Computed values

PdSe2F (space group C2221), +3% [100] uniaxial strain
functional: HSE
DOS within ~0.2 eV of EF: 0.331 states/eV per atom
strain energy Es: 1.909 meV/atom
applied uniaxial stress (σ > 0 for tension): 1.110 GPa

NaAlS2 (space group C2/c), lattice fixed to that of InAlS2
functional: SCAN
theoretical minimum vertical band gap: 3.518 eV

PbSnTe2 (space group R3m), -1.2% [1-100] uniaxial strain
functional: r2SCAN+rVV10
theoretical minimum vertical band gap: 1.134 eV

AuIn (space group Pm-3m)
functional: LDA
atomic volume: 19.4 Å³ per atom

PbCr2O6 (space group P-31m)
functional: HSE
atomic volume: 12.5 Å³ per atom

Mg2AsP7 (space group P1), (001)-plane biaxial strain: +1%
functional: HSE
unit-cell parameter a: 5.187 angstrom
b: 5.253 angstrom
c: 7.565 angstrom
D_calc: 2.774 g cm⁻³
mean nearest-neighbour (NN) spacing: 2.284 angstrom
shortest As–neighbor distance in the first coordination shell: 2.296 angstrom

AlBP2 (space group P3m1)
functional: PET-OMAD-S (machine-learned potential)
atomic volume: 15.7 Å³ per atom

In2GaP2Bi (space group Cm)
functional: r²SCAN
minimum optical phonon frequency ω_min at the Γ point (imaginary modes negative): 32.09 cm-1

Y4CS3 (space group I4/mmm)
functional: GGA-PBEsol
elastic constant C33: 238.3 GPa
elastic constant C44: 49.66 GPa
isotropic Poisson ratio (VRH): 0.228
polycrystalline longitudinal sound velocity: 6.341 km s⁻¹
vt (polycrystal): 3.765 km s⁻¹
Debye characteristic temperature from elastic data: 461.6 K

indium(II) telluride (InTe) (space group Fm-3m), (111)-plane biaxial strain: +1.2%
functional: MACE-MPA-0 (machine-learned potential)
remark: without LO-TO splitting
highest Γ-point phonon frequency: 65 cm-1

BaPdGe3 (space group I4mm)
functional: r²SCAN
ρλ along the c-axis: 22.05 10⁻¹⁶ Ω m²

LaAu4ZnIn (space group I-4m2), lattice fixed to that of SrAu4ZnIn
functional: HISS
DOS within ~0.2 eV of EF: 0.349 states/eV per atom

SrCu2S2 (space group P-3m1)
functional: PBEsol+D3
atomic volume: 17.4 Å³ per atom

Mg6NPBi2 (space group Fm-3m)
functional: HSE
theoretical electronic band gap: 0.99 eV

Hg2Br3I (space group Cm), at 1 GPa
functional: HSE06+D3
minimum optical phonon frequency ω_min at the Γ point (imaginary modes negative): 12.61 cm-1

Rb2Cu2HfS4 (space group C222), +3% strain along [001], no Poisson relaxation
functional: r2SCAN-L
theoretical electronic band gap: 2.32 eV

ZrTiCo6Al4 (space group I4/mmm)
functional: PET-OMat-S (machine-learned potential)
atomic volume: 12.7 Å³ per atom

ZrWS2Te2 (space group P3m1)
functional: HSE
theoretical electronic band gap: 0.00 eV

inverse Heusler Ti2CoSi
functional: LDA
elastic constant C12: 144.7 GPa
elastic constant C44: 50.02 GPa
largest atomic spin magnetic moment: 1.298 μB
isotropic Poisson ratio (VRH): 0.371
polycrystalline longitudinal sound velocity: 6.412 km s⁻¹
vt (polycrystal): 2.900 km s⁻¹

Pd2Ag2Al (space group I4/mmm)
functional: WC
atomic volume: 15.3 Å³ per atom

MoRh2Al (space group P4/mmm)
functional: r²SCAN
remark: without LO-TO splitting
highest Γ-point phonon frequency: 350 cm-1

Mg8Te7O (space group P3m1)
functional: PBEsol+D3(BJ)
remark: doubtful: it includes the strain energy of another functional's geometry
formation energy from the elements: -0.91 eV per atom

HgPbSn2Te4 (space group P2/m)
functional: PET-OMAD-S (machine-learned potential)
Hill shear modulus: 15.46 GPa
VRH Young's modulus: 41.50 GPa
isotropic Poisson ratio (VRH): 0.342
polycrystalline longitudinal sound velocity: 2.865 km s⁻¹
vt (polycrystal): 1.404 km s⁻¹
Debye characteristic temperature from elastic data: 150.1 K

WRu2Ge (space group P4/mmm)
functional: vdW-DF3-opt1
DOS within ~0.2 eV of EF: 0.690 states/eV per atom
average Fermi velocity: 4.834 10⁵ m/s

AsNO (space group Cc)
functional: DSH
theoretical minimum vertical band gap: 6.367 eV

Y2Si3 (space group Fdd2)
functional: PET-OMAD-S (machine-learned potential)
atomic volume: 18.9 Å³ per atom

lead diselenide (PbSe2) (space group Pa-3), biaxially strained by +2.4% in the (111) plane, cell otherwise fixed
functional: HSE
mean nearest-neighbour (NN) spacing: 2.624 angstrom
shortest Se–neighbor distance in the first coordination shell: 2.365 angstrom
distance from Se to its farthest first-shell neighbor: 2.366 angstrom

titanium(II) selenide (TiSe) (space group P4/mmm)
functional: PBEsol+DMFT
largest long-lived d-shell local moment in the paramagnetic state: 0.105 μB
instantaneous d-shell moment (maximum over sites): 1.546 μB
effective mass enhancement: 1.251

K2ZrTeO6 (space group Fm-3m)
functional: LDA+U
atomic volume: 12.6 Å³ per atom

LiCu2VS3Se (space group Cm)
functional: r2SCAN+SOC
atomic volume: 21.9 Å³ per atom

PdCd (space group Pm-3m), lattice fixed to that of PdIn
functional: optB88-vdW
remark: without LO-TO splitting
highest Γ-point phonon frequency: 141 cm-1

manganese monosulfide (MnS) (space group Cmc21)
functional: r2SCANh
largest atomic spin magnetic moment: 4.398 μB
lab value: MnS (α, Fm-3m): ordered moment 5 μB (for Mn, low temperature, neutron diffraction)